Calculated properties

HSE06 on r²SCAN+rVV10 geometries run on polar orthorhombic (Pca21) Hf₀.₅Zr₀.₅O₂ with Mg on 3.12% of the cation sites and compensating vacancies on 1.56% of the O sites, (001) layer under equibiaxial strain of +3%, one Zr₁₆Hf₁₅MgO₆₃ special quasi-random cell, domain-wall-free switching with interchange of spacer and polar sublayers finished: calculated electronic band gap (at the transition state) = 5.21 eV
HSE06 on r²SCAN+rVV10 geometries run on polar orthorhombic (Pca21) Hf₀.₂₅Zr₀.₇₅O₂ with Ba on 6.25% of the cation sites and compensating vacancies on 3.12% of the O sites, zero stress, single Zr₂₃Hf₇Ba₂O₆₂ SQS, homogeneous polarization switching via Pbcm, O ions crossing the cation planes finished: calculated electronic band gap (at the transition state) = 4.95 eV
PBEsol run on antipolar orthorhombic (Pbca) ZrO2 with Ce on 6.25% of the cation sites, clamped to the polar phase's (001) plane at +2% biaxial strain, in its own lowest orientation, one quasi-random Zr30Ce2O64 cell (remark: not checked against measurements) finished: calculated electronic band gap (counting any defect levels) = 2.16 eV
DD-PBE0 on r²SCAN+rVV10 geometries run on anatase TiO₂ co-doped with 3 Sb and 1 Li on Ti sites per 16 formula units, lowest-energy configuration found, zero stress, space group C2 (remark: not checked against measurements) finished: calculated electronic band gap = 4.30 eV
HSE06 on r²SCAN+rVV10 geometries run on wurtzite AlN with Sr on 8.33% of the cation sites and Sn on 8.33% of the cation sites, stress-free, one quasi-random Al40Sr4Sn4N48 cell, uniform polarization reversal through the layered hexagonal structure finished: calculated electronic band gap (at the transition state) = 2.89 eV
HSE06 on r²SCAN+rVV10 geometries run on rhombohedrally stacked bilayer MoSi₂N₄ (AbBcBbA–BcCaCcB), 4 GPa out-of-plane compression, bottom-to-top site notation, anions capitalized (remark: not checked against measurements) finished: calculated electronic band gap = 2.07 eV
HSE06 on r²SCAN+rVV10 geometries run on layered h-Al₀.₆₇Sc₀.₃₃N (constrained flat) doped with 8.33 cat.% Hf and with C on 8.33% of the anion sites, no applied stress, one SQS realization with cell contents Al₂₈Sc₁₆Hf₄C₄N₄₄ (remark: this method missed its lab check) finished: calculated electronic band gap (counting any defect levels) = 1.67 eV
LDA run on (Ga, P) co-doped monoclinic Hf₀.₅Zr₀.₅O₂ (P21/c) with 9.38% Ga and 9.38% P on the cation sites, no applied stress, one SQS realization with cell contents Hf₁₃Zr₁₃Ga₃P₃O₆₄ (remark: not checked against measurements) finished: calculated electronic band gap (counting any defect levels) = 3.45 eV
LDA run on antipolar Pbca-HfO₂ with 12.5% of the host cations replaced by cerium, on a (001) polar-phase template at 0% epitaxial strain, in its own energetically favored orientation, one Hf₂₈Ce₄O₆₄ quasirandom configuration (remark: not checked against measurements) finished: calculated electronic band gap (counting any defect levels) = 2.17 eV
HSE06 on r²SCAN+rVV10 geometries run on polar orthorhombic (Pca21) HfO2 with Si on 3.12% of the cation sites and Sn on 3.12% of the cation sites, stress-free, one quasi-random Hf30SiSnO64 cell, uniform polarization reversal with oxygen crossing the cation planes, through Pbcm finished: calculated electronic band gap (at the transition state) = 5.36 eV
HSE06 on r²SCAN+rVV10 geometries run on Li/Ta co-substituted wurtzite GaN with cation-site fractions of 8.33% Li and 8.33% Ta, unstressed, one Ga₄₀Li₄Ta₄N₄₈ SQS, +P to −P along the lowest unconstrained path located, 48 f.u. switched finished: calculated electronic band gap (at the transition state) = 2.26 eV
HSE06 run on monoclinic (P21/c) Hf0.5Zr0.5O2 with Zn on 3.12% of the cation sites and W on 3.12% of the cation sites, stress-free, one quasi-random Hf15Zr15ZnWO64 cell (remark: not checked against measurements) finished: calculated electronic band gap (counting any defect levels) = 3.84 eV
HSE06 on r²SCAN+rVV10 geometries run on SnS-type SnGeSSe monolayer in which Ge and Se sit on the upper side and Sn and S on the lower side, polar initial guess, then relaxed (remark: not checked against measurements) finished: calculated electronic band gap = 1.85 eV
optB86b-vdW run on 4 layers of GaSe stacked AbbA BccB CbbC BccB (anion sites in capitals), stacking sequence read from the bottom up, capital letters denote anions (remark: not checked against measurements) finished: calculated electronic band gap = 1.13 eV
HSE06 on r²SCAN+rVV10 geometries run on polar orthorhombic (Pca21) Hf₀.₅Zr₀.₅O₂ with Be on 3.12% of the cation sites and compensating vacancies on 1.56% of the O sites, (111) layer under equibiaxial strain of -2%, one Zr₁₆Hf₁₅BeO₆₃ special quasi-random cell, domain-wall-free switching with interchange of spacer and polar sublayers finished: calculated electronic band gap (at the transition state) = 5.63 eV
LDA run on perovskite-type KTaO₃ in which sodium replaces 1 of the potassium atoms in 8 formula units, stress-free, space group Pm-3m (remark: not checked against measurements) finished: calculated electronic band gap = 2.12 eV
HSE06 on r²SCAN+rVV10 geometries run on Ca/Hf co-substituted wurtzite AlN with cation-site fractions of 16.7% Ca and 16.7% Hf, ε = -3% (biaxial), (0001) film, Al₃₂Ca₈Hf₈N₄₈ SQS supercell, collective wurtzite-to-wurtzite inversion via the layered-hexagonal geometry finished: calculated electronic band gap (at the transition state) = 2.48 eV
DD-PBE0 on r²SCAN+rVV10 geometries run on perovskite BaZrO₃ supercell of 8 formula units with 1 Zr replaced by In and another 1 by Ta, lowest in energy of the arrangements tried, relaxed to σij = 0, P-1 space group (remark: not checked against measurements; its symmetry isn't settled) finished: calculated electronic band gap = 4.62 eV
r²SCAN+rVV10 run on Zn₀.₆₇Mg₀.₃₃O in the sodium chloride structure with Li occupying 4.17% of the cation positions and 2.08% of the O positions left vacant to balance the charge, no applied stress, one SQS realization with cell contents Zn₃₀Mg₁₆Li₂O₄₇ (remark: the same calculation in HSE06 missed its lab check) finished: calculated electronic band gap (counting any defect levels) = 1.75 eV
r²SCAN+rVV10 run on wurtzite BeO containing 25 at.% zinc relative to total cations, no applied stress, one SQS realization with cell contents Be₃₆Zn₁₂O₄₈ (remark: the same calculation in HSE06 missed its lab check) finished: calculated electronic band gap (counting any defect levels) = 4.60 eV
HSE06 on r²SCAN+rVV10 geometries run on a bilayer of α-In2Se3-type Al2Se3 (fourfold side up) on α-In2Se3-type Al2Se3 (fourfold side down) in AbBcA BcAaB stacking, sites lettered from the bottom, anions in capitals (remark: not checked against measurements) finished: calculated electronic band gap = 2.32 eV
LDA run on rock salt GaN with Mg on 25% of the cation sites and W on 8.33% of the cation sites, stress-free, one quasi-random Ga32Mg12W4N48 cell (remark: the same calculation in HSE06 missed its lab check) finished: calculated electronic band gap (counting any defect levels) = 1.44 eV
HSE06 on r²SCAN+rVV10 geometries run on polar orthorhombic (Pca21) HfO₂ with Ba on 6.25% of the cation sites and compensating vacancies on 3.12% of the O sites, (111) film, +2% biaxial strain, one Hf₃₀Ba₂O₆₂ SQS, lowest-barrier unconstrained switching path found, 32 f.u. finished: calculated electronic band gap (at the transition state) = 5.51 eV
r²SCAN+rVV10 run on zinc blende ZnO with Na on 4.17% of the cation sites and In on 4.17% of the cation sites, stress-free, one quasi-random Zn44Na2In2O48 cell (remark: the same calculation in HSE06 missed its lab check) finished: calculated electronic band gap (counting any defect levels) = 0.68 eV